formula	symmetry	system	functional	remark	result
TaRuCoZn	F-43m	-	r²SCAN+rVV10	-	energy of formation -0.30 eV per atom
GaPdRuZr	I-4m2, no. 119	neutral Ru-on-Zr antisite, 32-atom cell	PBEsol	-	density of states within about 0.4 eV of the Fermi level 0.464 states/eV per atom
CuNiSrSi	R3m, no. 160	-	LDA	-	density of states within about 0.2 eV of the Fermi level 0.467 states/eV per atom; mean Fermi velocity 5.547 10⁵ m/s
FeZnPO5	P-1, no. 2	neutral Fe vacancy (site 2 of 2), 32-atom cell	r2SCAN	-	mean outward shift of the defect site's first shell of neighbours 0.204 Å; largest shift of a host atom 1.042 Å
stannite SnZnAg2S4	-	Pt substitutional on Sn, 1 in 4	LDA	-	calculated gap between filled and empty levels 0.000 eV
Ga2Fe3 (10-11)	R-3m, no. 166	6.7 Å film	PBEsol	-	mean distance to the nearest neighbour 2.430 Å; distance between the film's outermost nuclei 5.933 Å; shortest distance between two atoms 2.387 Å
ordered Sr0.75Ca0.25S (110)	P4/mmm, no. 123	8.8 Å film	r2SCAN	-	calculated band gap 3.01 eV
ordered Mg0.75Zn0.25Te	Cm, no. 8	-	TASK	-	hole mass (harmonic mean over directions) 0.513 m_e
Pd2Ni4Co6Fe3	Cm, no. 8	-	MACE-MPA-0 (machine-learned potential)	-	energy of formation 0.05 eV per atom
Cu8Fe (001)	I4/mmm, no. 139	3.5 Å film	PBEsol	not the ground state	work function 4.73 eV
PdRb2Br4Cl2	I4/mmm, no. 139	neutral Pd-on-Br antisite, 36-atom cell, from the pure elements	LDA	doubtful: it includes the strain energy of another functional's geometry	defect formation energy 0.91 eV
Ag2CaLi2As2 (11-20)	R-3m, no. 166	11.0 Å film	HSE06	-	calculated band gap 0.40 eV